According to HSE06 on r2SCAN geometries, an O atom (bonded to 1 In, 1 Ga and 1 Zn; 3.17 Å from the defect) at an O vacancy holding two H (charge 0; as two H on metals; the missing O was bonded to 2 In and 2 Zn; nearest metals In at 1.9 Å, In at 2.2 Å, Zn at 2.3 Å, Zn at 2.3 Å and Ga at 3.4 Å) in amorphous InGaZnO4 of low density (5.24 g/cm³) (remark: such values missed their lab check; a learned potential made the glass; the sign means little, as η is near 1) has an electric quadrupole coupling constant C_Q of the O-17 nucleus of 3.02 MHz. According to PBEsol ΔSCF on r2SCAN+rVV10 geometries, an O atom (in C6H19N3OTa; bonded to H and Ta; accepting 2 H bonds from O, donating an H bond to O) of the adsorbed product of the step O-Ta(NMe2)4* + H2O → O-Ta(NMe2)3(OH)* + HNMe2 (earlier: Ta(NMe2)5 binds at O-H and loses NMe2 as HNMe2) on α-cristobalite SiO2(101) with 4.9 single silanols per nm² (coverage 0.61 per nm²) (remark: not checked against measurements; the product may have lower forms) has an O 1s core-level shift with respect to O bound to 2 H atoms in gaseous H2O of -3.04 eV.